First-principles data

[HSE06 hybrid DFT] RhF3 (space group Fd-3m), O substituting for F, 8.33% O: unit-cell edge length a = 10.27 Å, avg. dopant–NN distance (2 neighbors) = 1.861 Å, change in average atomic volume = -0.805 %
[r2SCAN meta-GGA] potassium lead iridium hydride KPbIrH6 (space group P3m1): unit-cell edge length a = 5.106 Å, cell length c = 5.273 Å
[r²SCAN+D3(BJ)] W3ReSe7Te (space group Pm), P substituting for Se (site 1 of 7), 7.14% P: unit-cell edge length a = 5.732 Å, unit-cell parameter b = 3.338 Å, cell length c = 13.17 Å, avg. dopant–NN distance (3 neighbors) = 2.421 Å, change in average atomic volume = -0.542 %
[r2SCAN meta-GGA] zirconium zinc oxide Zr4Zn2O (space group P-1): unit-cell edge length a = 3.384 Å, unit-cell parameter b = 5.851 Å, cell length c = 6.773 Å, D_calc = 6.918 g/cc, mean nearest-neighbour distance = 2.340 Å, mean nearest-neighbor distance dNN(Zn) = 2.464 Å
[r2SCAN meta-GGA] beryllium copper gallium sulfide Be2CuGaS4 (space group I-42m), Si substituting for Ga (Si_{Ga}), 1 out of 4: unit-cell edge length a = 5.074 Å, cell length c = 10.25 Å, avg. dopant–NN distance (4 neighbors) = 2.307 Å, change in average atomic volume = 0.242 %
[r2SCAN meta-GGA] titanium gallium arsenide Ti10Ga3As3 (space group P-62m), Hf substituting for Ti (Hf_{Ti}) (next to 2 As, 3 Ga and 10 Ti), 1 out of 20: unit-cell edge length a = 7.556 Å, cell length c = 5.202 Å, avg. dopant–NN distance (15 neighbors) = 3.066 Å, change in average atomic volume = 0.824 %
[r²SCAN+D3(BJ)] Ga2In2Se3Te (space group P1), Hg substituting for Ga (Hg_{Ga}) (next to 1 Ga and 3 Se), 1 out of 8: unit-cell edge length a = 4.013 Å, unit-cell parameter b = 6.937 Å, cell length c = 8.553 Å, avg. dopant–NN distance (4 neighbors) = 2.720 Å, change in average atomic volume = 0.050 %
[r2SCAN meta-GGA] CaCu2GaGe (space group Imm2): unit-cell edge length a = 4.040 Å, unit-cell parameter b = 4.118 Å, cell length c = 10.44 Å